DFT results

Within DFT-PBEsol, hexagonal Co (cobalt) (space group P6₃/mmc) ([0001] tensile test under a steady hydrostatic tensile preload of 2 GPa, otherwise free to deform, stress and strain zeroed after preloading) (remark: past the first instability in PBEsol) is found to have a shortest Co–Co bond length at peak stress among bonds present in the unstrained crystal of 2.39 Å and a max. Co-Co interatomic distance at max. stress (zero-strain neighbor list) of 2.84 Å.